According to PBEsol, Al$_{4}$NP$_{2}$Sb (P$\bar{4}$m2, No. 115) (+1.6% biaxial strain in the (110) plane) has an E(ε) − E(0) of 4.218 meV atom⁻¹, a mean biaxial stress (tension positive) of 2.165 GPa and an electronic density of states near the Fermi level (within about 0.2 eV) of 0.056 states/eV per atom. At the HSE06 level, ZrSi$_{2}$C$_{3}$ (Imm2, No. 44) (+3% uniaxial strain along [010]) shows a mean atomic volume of 12.2 Å^3/atom. According to MS0, Au3GaAlSb5 (R3m) has an electronic density of states near the Fermi level (within about 0.2 eV) of 0.505 states/eV per atom. At the PBEsol level, TaCu$_{2}$ (P6/mmm, No. 191) (remark: without LO-TO splitting) shows a highest phonon wavenumber at q = 0 (without LO–TO splitting) of 260 1/cm. At the TPSSh level, Rb$_{2}$AcYS$_{4}$ (P2/m, No. 10) shows a calculated direct band gap of 3.283 eV. At the r²SCAN level, CdZn3Se2Te2 (Cm) (+3.6% biaxial strain in the (001) plane) shows a lowest zone-center optical phonon frequency (negative if imaginary) of 42.18 1/cm. At the r²SCAN level, ordered MnAlSi$_{0.25}$Ge$_{0.75}$ (I4mm, No. 107) shows a mass per unit volume of 5.436 g cm⁻³, a mean nearest-neighbor separation of 2.488 Å, a cell length a of 5.428 Å, a lattice constant c of 11.89 Å, a mean bond length at the Ge site for 9-fold coordination of 2.618 Å and a mean bond length at the Si site for 9-fold coordination of 2.591 Å. According to r²SCAN, Ti$_{2}$Zn$_{2}$NiCuAl$_{2}$ (P$\bar{4}$m2, No. 115) has a ΔE$_{f}$ of -0.33 eV per atom. At the HSE06 level, In$_{3}$AsS$_{3}$ (Cm, No. 8) shows a ΔE$_{f}$ of -0.55 eV per atom. According to PBEsol, AuRhS$_{2}$ (R$\bar{3}$m, No. 166) has an electron effective mass of 0.33 m_e. At the r2SCAN+rVV10 level, Ge$_{2}$Se$_{3}$ (R$\bar{3}$, No. 148) shows a lowest zone-center optical phonon frequency (negative if imaginary) of 44.83 1/cm. At the PET-OMat-S (machine-learned potential) level, BaMnFeP$_{2}$ (I$\bar{4}$m2, No. 119) shows a mean atomic volume of 18.5 Å^3/atom.